Calculated properties

amorphous InGaZnO4 of low density (5.24 g/cm³), O atom (neighbours Ga at 1.81 Å (which has 3 O), Ga at 1.94 Å (5 O), In at 2.11 Å (5 O); 4.58 Å from the defect) at an O vacancy holding one H (charge 0; as H on metal; the missing O was bonded to 1 In and 2 Zn; nearest metals Zn at 1.9 Å, In at 2.4 Å, Zn at 2.9 Å, Ga at 3.1 Å and Ga at 3.4 Å) | LAK on r2SCAN geometries (remark: not checked against measurements; a learned potential made the glass; the structure isn't a minimum in HSE06; this form is never the stable one in HSE06) | one-third of the trace of the ¹⁷O hyperfine tensor -31.8 MHz | ¹⁷O hyperfine principal value (smallest in magnitude) -21.0 MHz | oxygen-17 principal hyperfine parameter A of intermediate magnitude -21.3 MHz | largest-magnitude principal value of the ¹⁷O hyperfine tensor -53.2 MHz
isolated neutral Te–Pb diatomic system, lowest electronic state found, relative to the separate atoms | scalar-relativistic Hartree-Fock (remark: not checked against measurements; lacks spin-orbit coupling, which matters here) | energy relative to the separated atoms at R = 1.2 Å 159.1 eV | energy relative to the separated atoms at R = 1.3 Å 104.6 eV | energy relative to the separated atoms at R = 1.4 Å 69.48 eV | energy relative to the separated atoms at R = 1.5 Å 46.40 eV | energy relative to the separated atoms at R = 1.6 Å 30.88 eV | energy relative to the separated atoms at R = 1.8 Å 12.93 eV
1H-AlCaSi | PBEsol + Boltzmann transport with electron-phonon scattering (remark: the same calculation in r2SCAN missed its lab check on Hall coefficients for a constant mean free path; the phonons aren't converged) | ordinary Hall coefficient R_0 at 295 K in a weak field parallel to a (negative for electron-like carriers) -0.154 ×10⁻¹⁰ m³/C | weak-field ordinary Hall constant at 295 K for a c-axis field (positive if hole-like) -3.57 ×10⁻¹⁰ m³/C | direction-averaged ordinary low-field Hall coefficient R_H at 295 K (negative for electrons) -1.29 ×10⁻¹⁰ m³/C | 295 K Hall mobility calculated from directional means (phonon scattering only) 1.8 cm2/V·s
HfO2/SiO2 on Si(001) (model 2), Si dangling bond (backed by three Si) (charge 0; spin moment 1 μB; 0.6 Å into the Si from the Si/SiO2 interface at the channel's lower face; nearest its centre are Si at 0.0 Å, Si at 2.3 Å and Si at 2.3 Å) in a stack | PBEsol on HSE06 geometries (remark: atoms' shifts narrowly missed their lab check; one small model of the interface) | initial-state shift in the 2p binding energy of one silicon atom caused by the defect centered 3.5 Å away 0.03 eV | initial-state shift in the 1s binding energy of one oxygen atom caused by the defect centered 3.5 Å away 0.02 eV | initial-state shift in the 2p binding energy of one silicon atom caused by the defect centered 3.7 Å away 0.00 eV | initial-state shift in the 2p binding energy of one silicon atom caused by the defect centered 3.8 Å away -0.01 eV | defect-induced Si 2p core-level binding energy shift (initial-state approximation, mean of 3 atoms at 4.0 Å from the defect centre) 0.00 eV | defect-induced Si 2p core-level binding energy shift (initial-state approximation, mean of 3 atoms at 4.1 Å from the defect centre) 0.02 eV